Calculated properties

Calculations on orthorhombic W<sub>2</sub>CoBe<sub>2</sub> (Immm) with r²SCAN yield a compression modulus of 268 GPa.
Calculations on orthorhombic GdNiGa<sub>4</sub> (Cmcm) with r²SCAN+rVV10 yield a compression modulus of 100 GPa.
Calculations on monoclinic Rb<sub>3</sub>CuSnO<sub>5</sub> (P2<sub>1</sub>/m) with r²SCAN+rVV10 yield a compression modulus of 40 GPa.
With r²SCAN, we obtain for orthorhombic YbOsIrB<sub>2</sub> (Fdd2) (no spin) a compression modulus of 196 GPa.
With r²SCAN+U, we obtain for orthorhombic CuMn<sub>2</sub>F<sub>6</sub> (Pca2<sub>1</sub>) a compression modulus of 91 GPa.
Calculations on YFe2Si2 (I4/mmm) (no spin) with r²SCAN yield a compression modulus of 150 GPa.
Calculations on cubic GdHfN<sub>2</sub> (Fd-3m) with GGA-PBE yield a compression modulus of 203 GPa.
Calculations on trigonal Tl<sub>2</sub>SbAsO<sub>6</sub> (P-31c) with r²SCAN+rVV10 yield a compression modulus of 43 GPa.
Calculations on monoclinic Sc<sub>2</sub>InCl<sub>5</sub>F<sub>2</sub> (C2/m) with r²SCAN+rVV10 yield a compression modulus of 19 GPa.
With r²SCAN+rVV10, we obtain for monoclinic TlAlTi<sub>2</sub>O<sub>6</sub> (C2/m) a compression modulus of 78 GPa.
With GGA-PBE, we obtain for cubic Cu<sub>3</sub>Co<sub>4</sub>O<sub>12</sub> (Im-3) a compression modulus of 157 GPa.
Calculations on tetragonal ReOCl<sub>3</sub> (P4<sub>2</sub>/mnm) with r²SCAN+rVV10 yield a compression modulus of 34 GPa.
Calculations on tetragonal LuScIrZn (P4/nmm) with r²SCAN yield a compression modulus of 121 GPa.
With r²SCAN, we obtain for CeFe2B2C (I4/mmm) (no spin) a compression modulus of 215 GPa.
Calculations on tetragonal Ce<sub>2</sub>PdIn<sub>8</sub> (P4/mmm) with GGA-PBE yield a compression modulus of 58 GPa.
With r²SCAN, we obtain for tetragonal Fe<sub>2</sub>RhPd (I4/mmm) a compression modulus of 191 GPa.
With r²SCAN+rVV10, we obtain for monoclinic RbNaPb<sub>2</sub>S<sub>3</sub> (Cc) a compression modulus of 15 GPa.
With r²SCAN, we obtain for orthorhombic EuRhGa<sub>2</sub> (Cmcm) a compression modulus of 66 GPa.
Calculations on cubic VCo<sub>6</sub>Be<sub>16</sub> (Fd-3m) (no spin) with r²SCAN yield a compression modulus of 159 GPa.
With GGA-PBE, we obtain for tetragonal BaMgGe (P4/nmm) a compression modulus of 32 GPa.
Calculations on trigonal RbCrMo<sub>2</sub>O<sub>8</sub> (P-3) with r²SCAN+rVV10 yield a compression modulus of 20 GPa.
With r²SCAN, we obtain for NaTaS2 (P63/mmc) a compression modulus of 88 GPa.
With r²SCAN, we obtain for GdAuSn (P63mc) a compression modulus of 84 GPa.
Calculations on rhombohedral ScInTeSe (R3m) with r²SCAN+rVV10 yield a compression modulus of 41 GPa.
With r²SCAN, we obtain for La4Au3Zn4Si3 (Amm2) a compression modulus of 86 GPa.
With r²SCAN+rVV10, we obtain for RbNaTe3 (Cmc21) a compression modulus of 17 GPa.
With r²SCAN, we obtain for orthorhombic Li<sub>7</sub>Sn<sub>2</sub> (Cmmm) a compression modulus of 29 GPa.
With r²SCAN, we obtain for tetragonal TaW<sub>4</sub>Sb<sub>4</sub> (I4/m) a compression modulus of 134 GPa.
Calculations on rhombohedral NiBe<sub>9</sub> (R3m) with r²SCAN yield a compression modulus of 136 GPa.
With GGA-PBE, we obtain for tetragonal MgCN<sub>2</sub> (I-42d) a compression modulus of 234 GPa.
With r²SCAN, we obtain for Co3Al (Pm-3m) a compression modulus of 155 GPa.
Calculations on rhombohedral Mg<sub>2</sub>Ti<sub>2</sub>C (R-3m) (no spin) with r²SCAN yield a compression modulus of 84 GPa.